{"formula": "Pca2_1 Hf₀.₅Zr₀.₅O₂ (001) slab in vacuum (6 cation layers)", "case": "c is the polar axis, cation planes alternate between Hf and Zr, top and bottom surfaces each gain 1 HCl per cell (26 Å²), face names follow the as-cut polarization", "xc": "one-shot HSE06 on r2SCAN+rVV10 orbitals and geometries", "remark": "not checked against measurements; the film left that phase as it relaxed, and what it became depends on the search; sensitive to the arrangement of H; the k-mesh can miss a band edge", "electron affinity (polarization's negative face) [eV]": 3.13}
{"formula": "a free-standing (112) film of 8 cation layers cut from tetragonal (P42/nmc) HfO2", "case": "indexed on a 3.6 × 3.6 × 5.2 Å cell, with 1 × (O replaced by NH) on each face per 36 Å² cell", "xc": "r2SCAN+rVV10", "remark": "not checked against measurements; it may have no barrier to the lower form; sensitive to the arrangement of H; only metastable; the k-mesh can miss a band edge", "electron affinity (from the bulk band edge, mean of both faces) [eV]": 1.35}